Simulation summary

Task: estimate the r²SCAN result for Ba on Hf's site next to a vacancy of O in monoclinic HfO2 (P21/c) (on the O site with 3 Hf neighbours at a mean 2.08 Å, net spin 0 μB at charge 0 and 1 μB at charge -1) (remark: the host also self-traps holes; such values missed their lab check).
Answer: luminescence band width at 0 K for capture of a hole by the defect with charge -1 0.49 eV

Task: estimate the r²SCAN result for interstitial Si in 3C-SiC (F-43m) (net spin 0 μB at charge +4 and 1 μB at charge +3) (remark: depends on the cell's size; such values missed their lab check).
Answer: PL FWHM (0 K, electron capture, initial charge +4) 0.26 eV and luminescence band width at 0 K for capture of a hole by the defect with charge +3 0.28 eV

Task: estimate the DD-r2SCAN result for a pair made of La replacing Al and an O-site vacancy in alpha-Al₂O₃ (net spin 1 μB at charge -1 and 0 μB at charge -2) (remark: the spin is unsure; a lower electronic state was found; such values missed their lab check).
Answer: luminescence band width at 0 K for capture of a hole by the defect with charge -2 0.67 eV

Task: estimate the HSE06 result for a pair made of a substitutional Au atom and a C interstitial defect in Si-I (net spin 0 μB at charge -1 and 1 μB at charge -2) (remark: the same atoms are lower as another defect; the spin is unsure; may be a broken-symmetry spin state; such values missed their lab check).
Answer: luminescence band width at 0 K for capture of a hole by the defect with charge -2 0.11 eV

Task: estimate the HSE06 result for Sn replacing La in hexagonal La₂O₃ (P-3m1, trigonal) (net spin 0 μB at charge -1 and 1 μB at charge -2, in a metastable form at charge -1) (remark: one charge is never the lowest (negative U); one vibration describes it poorly; the host also self-traps holes; such values missed their lab check).
Answer: luminescence band width at 0 K for capture of a hole by the defect with charge -2 0.39 eV

Task: estimate the HSE06 result for Be on C's site next to O on C's site in C (Fd-3m) (net spin 1 μB at charge +1 and 0 μB at charge 0) (remark: such values missed their lab check).
Answer: PL FWHM (0 K, electron capture, initial charge +1) 0.48 eV

Task: estimate the DD-r2SCAN result for Ba replacing Zr in monoclinic ZrO₂ (net spin 1 μB at charge -1 and 0 μB at charge -2) (remark: one charge is never the lowest (negative U); the host also self-traps holes; such values missed their lab check).
Answer: luminescence band width at 0 K for capture of a hole by the defect with charge -2 0.45 eV